DFT results

NbPO5 (niobium oxyphosphate) [#129] by DFT (PBEsol) (remark: doubtful) => direction-averaged hole mass m_h (harmonic mean) 1.975 m_0
CaPbMg4S6O24 [#147] by r2SCAN meta-GGA => direction-averaged hole mass m_h (harmonic mean) 5.494 m_0, mixing enthalpy with respect to P63/m CaMg2S3O12 and P63/m PbMg2S3O12 -3.107 meV/atom
GeSn2S3Se3 [#8], nanosheet, 1 monolayer by rev-vdW-DF2 => direction-averaged hole mass m_h (harmonic mean) 0.651 m_0
HfZrTiSiO8 [#119] by DFT (PBE) => direction-averaged hole mass m_h (harmonic mean) 4.502 m_0, isotropic shear modulus μ (Hill approximation) 73.87 GPa, E_VRH 197.4 GPa, C11 349.8 GPa, C12 86.63 GPa, C13 136.0 GPa
ZrTiSeS5 [#6] by vdW-DF-cx => direction-averaged hole mass m_h (harmonic mean) 0.616 m_0
Cd3HgS4 [#8] by r2SCAN meta-GGA => direction-averaged hole mass m_h (harmonic mean) 0.315 m_0
BiSbTe3 [#10], nanosheet, 2-layer slab by PBE+D3(BJ) => direction-averaged hole mass m_h (harmonic mean) 0.227 m_0
Sn3ZnO4 [#25], nanosheet, 2-layer slab by r2SCAN meta-GGA => direction-averaged hole mass m_h (harmonic mean) 0.662 m_0
Sn4S3Se5 [#6] by r2SCAN+D3(BJ) => direction-averaged hole mass m_h (harmonic mean) 0.726 m_0
Ge4SSeTe2 [#6] by DFT-LDA (remark: doubtful) => direction-averaged hole mass m_h (harmonic mean) 0.402 m_0
Li4Zn4AsP3 [#215] by DFT (PBE) => direction-averaged hole mass m_h (harmonic mean) 0.195 m_0, isotropic shear modulus μ (Hill approximation) 48.06 GPa, E_VRH 114.3 GPa, maximum zone-centre vibrational frequency of the computational cell 387.0 1/cm, mixing enthalpy with respect to F-43m LiZnP and F-43m LiZnAs 4.035 meV/atom, VRH Poisson's ratio 0.189
MgCd4Se5 [#119] by PBE+D3(BJ) => direction-averaged hole mass m_h (harmonic mean) 0.258 m_0
CaMgTe4 [P21/c] by GLLB-SC => direction-averaged hole mass m_h (harmonic mean) 0.598 m_0
HfSnSi2O8 [#82] by DFT (PBE) (remark: doubtful) => direction-averaged hole mass m_h (harmonic mean) 1.552 m_0
Ir2SbAsS2 [#4] by DFT (PBEsol) => direction-averaged hole mass m_h (harmonic mean) 0.471 m_0
Ba2HfZrO6 [#123] by r2SCAN meta-GGA (remark: doubtful) => direction-averaged hole mass m_h (harmonic mean) 1.261 m_0
MgGeO3 (magnesium metagermanate) [#12] by DFT (PBEsol) => direction-averaged hole mass m_h (harmonic mean) 2.946 m_0
In2Ga2AlAs5 [#8] by DFT-LDA => direction-averaged hole mass m_h (harmonic mean) 0.060 m_0
PbSeO3 (lead selenite) [#11] by r2SCAN+rVV10 => direction-averaged hole mass m_h (harmonic mean) 2.271 m_0
LuYO3 [#8] by r2SCAN meta-GGA (remark: doubtful) => direction-averaged hole mass m_h (harmonic mean) 1.970 m_0
Na3OCl [#221] by r2SCAN meta-GGA => direction-averaged hole mass m_h (harmonic mean) 1.919 m_0
HfGeO4 (hafnium germanate) [#65] by r2SCAN meta-GGA => direction-averaged hole mass m_h (harmonic mean) 1.719 m_0, maximum zone-centre vibrational frequency of the computational cell 820.2 1/cm
InAl3As2Sb2 [#6] by mBJ => direction-averaged hole mass m_h (harmonic mean) 0.259 m_0
anatase titanium dioxide by DFT (PBEsol) (remark: doubtful) => direction-averaged hole mass m_h (harmonic mean) 1.394 m_0 [measured: hole mass = 0.8 m_e (anatase)]
WMo2S3Se3 [Cm], sheet, 2 layers by DFT-LDA => direction-averaged hole mass m_h (harmonic mean) 1.079 m_0
TiWO5 [#31] by DFT-LDA => direction-averaged hole mass m_h (harmonic mean) 2.312 m_0
Hf2Zr2S4TeSe3, nanosheet by DFT (PBE) => direction-averaged hole mass m_h (harmonic mean) 0.162 m_0, ΔE_mix vs. isostructural 2D HfZrS2Se2 and 2D HfZrS2Te2 -0.094 meV/atom
Ba4F4ICl3 [#107] by DFT (PBE) (remark: doubtful) => direction-averaged hole mass m_h (harmonic mean) 1.642 m_0
Tl3NSe2S [#8] by DFT (PBE) (remark: doubtful: the gap is so narrow that the bands may be inverted) => direction-averaged hole mass m_h (harmonic mean) 1.202 m_0
Ba4ZrSnTi2O12 [#25] by DFT (PBE) (remark: doubtful) => direction-averaged hole mass m_h (harmonic mean) 1.214 m_0
HfPt2Se6 [#12] by GLLB-SC (remark: doubtful: the gap is so narrow that the bands may be inverted) => direction-averaged hole mass m_h (harmonic mean) 0.377 m_0
CsKAgSbCl6 [#216] by DFT (PBEsol) => direction-averaged hole mass m_h (harmonic mean) 0.414 m_0